Calculated properties

Formula	System	Method	Remark	Result
clean Si(001)-(2×1) apart from the reaction site	reaction CH2* → CH* + H* (decomposition of an adsorbed fragment; the group's H moves to a surface Si atom that is bonded to its site) bridging neighbouring atoms of two dimers in one row (Si and Si), surface supercell of 2.36 nm²	r2SCAN+rVV10	a state with two lone dangling bonds may have a lower, spin-polarized form	zero-point correction to ΔE_rxn -0.10 eV
Si(001) 2×1 surface with the first layer replaced by Ge, without co-adsorbates	reaction SnH2* → Sn* + H2(g) (elimination from an adsorbed fragment; the group's H leaves with one of its own H atoms) bridging neighbouring atoms of two dimers in one row (Ge and Ge), surface supercell of 2.36 nm²	r2SCAN+rVV10	the initial surface has a lower form; the surface rearranged as it relaxed	zero-point energy correction to the reaction energy to the separated products -0.07 eV